{"formula": "PtSb2", "sg": "P-3m1", "xc": "DFT-PBE", "density of states within about 0.2 eV of the Fermi level [states/eV per atom]": 0.508, "mean Fermi velocity [10⁵ m/s]": 9.998}
{"formula": "Ga4Sb3As", "sg": "R3m", "xc": "DFT-PBE", "remark": "doubtful", "density of states within about 0.2 eV of the Fermi level [states/eV per atom]": 0.034}
{"formula": "TaOTe", "sg": "Pmn2_1", "xc": "DFT-PBE", "density of states within about 0.2 eV of the Fermi level [states/eV per atom]": 0.636}
{"formula": "NbZr3N4", "sg": "Cmmm", "xc": "LAK", "density of states within about 0.2 eV of the Fermi level [states/eV per atom]": 0.393}
{"formula": "Au3In", "sg": "Pm-3m", "xc": "DFT-r2SCAN", "density of states within about 0.2 eV of the Fermi level [states/eV per atom]": 0.298, "mean Fermi velocity [10⁵ m/s]": 12.48}
{"formula": "TiReSSe3", "sg": "P3m1", "case": "at the lattice parameters of NbReSSe3", "xc": "DFT-r2SCAN", "density of states within about 0.2 eV of the Fermi level [states/eV per atom]": 0.471, "spin polarisation near the Fermi level [%]": 48.32, "largest spin moment on one atom [μB]": 0.568}
{"formula": "HfSi2C3", "sg": "P3m1", "xc": "DFT-r2SCAN", "density of states within about 0.2 eV of the Fermi level [states/eV per atom]": 0.281}
{"formula": "CuNi7", "sg": "Fm-3m", "xc": "DFT-PBEsol", "density of states within about 0.2 eV of the Fermi level [states/eV per atom]": 1.389, "spin polarisation near the Fermi level [%]": -73.24, "largest spin moment on one atom [μB]": 0.590}
{"formula": "WMo", "sg": "Cmmm", "xc": "DFT-PBEsol", "density of states within about 0.2 eV of the Fermi level [states/eV per atom]": 0.532, "mean Fermi velocity [10⁵ m/s]": 7.882}
{"formula": "Ni3Sn4", "sg": "C2/m", "xc": "WC", "density of states within about 0.2 eV of the Fermi level [states/eV per atom]": 0.443}
{"formula": "MoReTe4", "case": "isolated sheet", "xc": "DFT-PBEsol", "density of states within about 0.2 eV of the Fermi level [states/eV per atom]": 0.362}
{"formula": "RbSr3AsSe2", "sg": "P4/mmm", "case": "(001)-plane biaxial strain: -2%", "xc": "r²SCAN+rVV10", "density of states within about 0.2 eV of the Fermi level [states/eV per atom]": 0.201}
{"formula": "MnVP2", "sg": "P-3m1", "xc": "DFT-r2SCAN", "density of states within about 0.2 eV of the Fermi level [states/eV per atom]": 0.500, "mean Fermi velocity [10⁵ m/s]": 3.072, "spin polarisation near the Fermi level [%]": -17.89, "largest spin moment on one atom [μB]": 2.298}
{"formula": "CsAgF3 perovskite", "xc": "DFT-PBE", "density of states within about 0.2 eV of the Fermi level [states/eV per atom]": 0.220}
{"formula": "Cu2PdSn", "sg": "F-43m", "case": "at the lattice parameters of Cu2NiSn", "xc": "DFT-PBE", "density of states within about 0.2 eV of the Fermi level [states/eV per atom]": 0.295, "mean Fermi velocity [10⁵ m/s]": 11.05}
{"formula": "HfTaNbN3", "sg": "I4mm", "xc": "DFT-PBEsol", "density of states within about 0.2 eV of the Fermi level [states/eV per atom]": 0.347}